- Ag2In2TeSe3(11-1) surface in C2: r2SCAN+rVV10 surface formation energy 0.43 J/m²
- HfSiO4 in I41/amd, neutral Hf vacancy: DFT (r2SCAN) vacancy-induced change in total magnetic moment 2 μB
- Cu3Pd13S7(21-31) surface in R3m: RPBE surface formation energy 0.74 J/m²
- Nb3SeS3 in P63/m: r2SCAN+rVV10 surface energy of the most stable facet and termination 0.50 J/m², work function of the most stable termination of the lowest-energy surface 5.05 eV
- Mn3WO6 in R-3: hybrid DFT (HSE06) calculated minimum vertical gap between the valence and conduction bands 3.04 eV, calculated Eg^SOC 2.96 eV, density ρ 6.21 g/cc, energy relative to the most stable decomposition products 18 meV/atom
- OsAl6 in Cmcm: r2SCAN, from the Fermi surface mean plasma energy ħω_p 3.25 eV
- Li3GdI3Br3 in Cm: r2SCAN+rVV10 G 11 GPa, modulus of elasticity 27 GPa
- Sb4SiTe7 in P-3m1: hybrid DFT (HSE06) calculated minimum vertical gap between the valence and conduction bands 0.28 eV, calculated Eg^SOC 0.00 eV
- ErFeRu in Imma, neutral Fe vacancy, Fe-rich: r2SCAN+rVV10 E_f 2.09 eV
- CaNiVO(PO4)2 in Pnma, hydrogen at an interstitial site (H_i): r2SCAN+U binding energy of an extra hydrogen atom to the host lattice 0.48 eV, ΔV on adding one H atom 5.1 Å³, change in the cell's net magnetic moment due to a single hydrogen interstitial 1 μB
- Fe2CoSn in F-43m: DFT (r2SCAN) formation energy from the elements 0.07 eV/atom
- CuNbO3F in P-1: DFT (r2SCAN) compression modulus 108 GPa
- epsilon-Ag2V4O11, neutral oxygen vacancy (Vac_O): DFT (r2SCAN) (remark: unsure) vacancy-induced change in total magnetic moment 0.00 μB
- Al2CS in I-42d: r2SCAN+rVV10 G 74 GPa, modulus of elasticity 186 GPa
- Mg6NiO8 in Fm-3m, In on Ni's site: the study of a defect (r2SCAN, along one configuration coordinate) FWHM of the defect emission band at 300 K 0.47 eV, Huang-Rhys factor of the defect 7.3
- Hf2Fe7 in C2/m: DFT (r2SCAN) mean E_vac for a set of vacancies 2.64 eV